r2SCAN+rVV10 gives an F atom (bonded to Xe) of intact adsorbed XeF2 on bare monoclinic HfO2(001) (coverage 0.95 per nm²) (remark: the surface is metastable, as it has a lower form; at best metastable, as a reacted form is lower) a bond length F-Xe of 1.97 Å and a height above the adsorbate-free surface's top heavy atom of 3.8 Å.